Simulation summary

transition-state theory with Eckart tunneling on PW6B95-D3(BJ)//ωB97X-D3(BJ) gives the gas-phase protolysis W(CH3)6 + HCOOH → W(HCOO)(CH3)5 + CH4 (remark: the same calculation in ωB97M-V missed its lab check on rates) a common logarithm of the high-pressure limiting rate coefficient in cm³ molecule⁻¹ s⁻¹ at 100 °C of -18.7, a common logarithm of the high-pressure limiting rate coefficient in cm³ molecule⁻¹ s⁻¹ at 200 °C of -18.2, a common logarithm of the high-pressure limiting rate coefficient in cm³ molecule⁻¹ s⁻¹ at 300 °C of -17.9 and a common logarithm of the high-pressure limiting rate coefficient in cm³ molecule⁻¹ s⁻¹ at 400 °C of -17.6.
r2SCAN gives Hf0.5Zr0.5O2 (polar orthorhombic Pca2₁) doped with Zn on 3.12% of the cation sublattice and charge-balanced by vacancies on 1.56% of O sites (film orientation (111), biaxial strain +2%, one Zr16Hf15ZnO63 SQS, switching path: uniform, polar ↔ spacer layer swap) (remark: the same calculation in r2SCAN+rVV10 missed its lab check; another path to the same state is lower; real films switch at far lower fields) a homogeneous-switching coercive field from the path's steepest slope, forward of 10.3 MV/cm and a homogeneous-switching coercive field from the path's steepest slope, backward of 9.0 MV/cm.
PBEsol predicts that the band of the antisymmetric Si-O stretch of O bonded to two Si (one mode per cell) at the reacting site before the step O-SiMe3* + Al2Me6 → O-Al2Me5* + SiMe4 (earlier: SiMe3(NMe2) binds at O-H and loses NMe2 as HNMe2) on (101) surface of α-cristobalite SiO2 with 4.9 Q³ silanols/nm² (1.6 nm² surface cell) (remark: not checked against measurements; rough, from few k-points) has an IIR per cell (in-plane, x + y) of 18 km/mol.
HISS predicts that a Cu dopant on a Si site in sinoite (disilicon dinitride oxide) (total spin moment of 1 μB in the -2 charge state and 0 μB in the -3 charge state) (remark: such values missed their lab check) has an emission FWHM at 0 K for hole capture in charge state -3 of 0.55 eV.
HISS gives substitutional F at the O site in a-InGaZnO with In:Ga:Zn = 1:4:1 (at the oxygen site bound to gallium at 1.81 and 1.91 Å and to indium at 2.12 Å before defect formation) (remark: a learned potential made the glass; not checked against measurements; one site in one model) a Fermi level, counted upwards from the conduction band minimum, at which the ion takes two electrons and parts into a neutral O vacancy and a distant ion (charge +1) of 0.32 eV.
harmonic transition-state theory on rev-vdW-DF2 gives the reaction SiH2Cl2* → SiH2Cl* + Cl* on Si-terminated PtSi(011) (axes b < a < c) precovered with 6.3 Cl per nm² (1.58 nm² cell) (remark: this method missed its lab check on clean surfaces' barriers; the barrier may be too high, as the path starts above the reactants' lowest state; the surface itself rearranges; the layer rearranges into a higher form than its reference, and a lower one may exist) a log10(sr) at 300 °C, with sr the reactive sticking coefficient without blocking by the layer of -21.1.
HSE06 gives a Fe dopant on a Ga site in beta-gallia (C2/m, monoclinic) (Ga_oct site, q = +1, 2 unpaired electrons) a Fe–O distance (5th to 6th nearest O atoms) of 1.98 Å and a Fe–O stretching force constant for the 5th to 6th nearest O atoms of 3.5 eV/Å².
RPBE//rev-vdW-DF2 gives MoO2F2* dissociation to MoOF2* + O* on Si/Mo(110) with 10.7 Si atoms/nm² (supercell area of 1.12 nm²) (remark: the barrier may be too high, as the path starts above the reactants' lowest state; the clean surface was searched harder than the layer) a ΔEa,app (covered − clean), with gas-phase reference states of 2.31 eV.
HSE06 on r2SCAN geometries gives an In atom (bonded to 5 O; 2.50 Å from the defect) at an O vacancy holding two H (charge 0; as two H on metals; the missing O was bonded to 3 In; nearest metals In at 1.8 Å, In at 2.3 Å, In at 2.4 Å, In at 3.1 Å and In at 3.3 Å) in amorphous ternary oxide containing indium and zinc in a mole ratio of 5 to 1 (remark: such values missed their lab check, which had only other elements; a learned potential made the glass) a nuclear quadrupole interaction constant C_Q(¹¹⁵In) of -177 MHz.
r2SCAN on HSE06 geometries gives a substitutional W atom in diamond cubic silicon (charge -1, spin 1/2, about D2d symmetry, nucleus: Si with 3 Si at 2.35 to 2.36 Å and 1 W at 2.41 Å, 2.41 Å from the atom with the most spin, mean of 4 alike) (remark: the isotropic part lacks core polarization) a ²⁹Si isotropic hf coupling (Axx + Ayy + Azz)/3 of 35.4 MHz and an anisotropic HF interaction constant b for ²⁹Si (defined by A∥ = a + 2b) of 0.24 MHz.
G0W0 from r2SCAN + r2SCAN+rVV10 relaxation energies gives a Rh dopant on an Al site in ordered In0.75Al0.25As (P-43m, cubic) (chemically ordered alloy) (remark: spin-orbit coupling matters here, and is left out; less sure for a partly filled d or f shell; a charge may not be stable; not converged with the cell's size; not checked against measurements) an E(2+/+) - E_VBM of 0.26 eV.
HSE06 on r2SCAN geometries predicts that an O atom (bonded to 1 In and 2 Ga at 1.85 to 2.14 Å) in amorphous In-Ga-Zn oxide (In:Ga:Zn = 5:1:6) (defect-free, quenched sample 5) (remark: such values missed their lab check; a learned potential made the glass) has a nuclear quadrupole coupling constant C_Q of ¹⁷O of 4.57 MHz.
r2SCAN + one-dimensional multiphonon theory with HSE06 coupling gives a Ti dopant on a Zr site in monoclinic zirconium oxide (total spin moment of 0 μB in the 0 charge state and 1 μB in the -1 charge state) (remark: from an extrapolated curve; near or past the s-wave limit, so it only shows fast capture; depends on where the coupling is taken; such values missed their lab check badly, and real capture can be far faster) a direct multiphonon electron capture cross-section at 300 K, charge state 0 of 5.4e-14 cm².
HISS predicts that a N dopant on an O site paired with a Sn dopant on a Ga site in IGZO (InGaZnO4) (P2/m, monoclinic) (cation-ordered model, O sublattice site surrounded by 2 Ga + 2 Zn at 2.03 Å on average, spin moment 1 μB at charge +1 and 0 μB at charge 0, higher-energy local minimum at charge 0) has a ΔQ in the one-dimensional configuration coordinate diagram (+1/0) of 3.64 amu^½ Å and a maximum atomic displacement between charge states +1 and 0 of 0.25 Å.
rev-vdW-DF2 predicts that CHCN adsorbed on Al-terminated NiAl(100) has a q_Bader(ads) of -1.80 e, a ΔΦ_ads at an area of 1.0 nm² per adsorbate of -0.23 eV and a largest harmonic frequency of the adsorbed species of 3096 cm⁻¹.
ωB97M-V//r2SCAN+rVV10 gives acetic acid adsorbed on bare β-Si3N4(10-10) (coverage 0.76 per nm², intact) (remark: not checked against measurements; at best metastable, as a reacted form is lower in r2SCAN+rVV10; a bond of the surface opens) an Ead (negative values indicate attraction to the surface) of -2.89 eV.